[DD-PBE0 on HSE06 geometries] beta-Ga2O3 (space group C2/m), aluminum-magnesium pair (AlGa–MgGa), charge +1, spin 1, on the Ga site with 6 O at a mean 2.00 Å and the Ga site with 6 O at a mean 2.00 Å, about C1 symmetry, nucleus: Ga with 6 O at 1.93 to 2.11 Å, 2.11 Å from the atom with the most spin: quadrupole coupling eQVzz/h of ⁶⁹Ga = 20.8 MHz, net spin on the atom (in its Voronoi cell) = -0.006 electrons
[DD-PBE0 on HSE06 geometries] wurtzite GaN, arsenic-manganese pair (AsN–MnGa), charge +2, spin 1, about C3v symmetry, nucleus: Ga with 4 N at 1.93 to 1.95 Å, 5.82 Å from the atom with the most spin, mean of 6 alike: quadrupole coupling eQVzz/h of ⁶⁹Ga = -6.67 MHz, net spin on the atom (in its Voronoi cell) = 0.001 electrons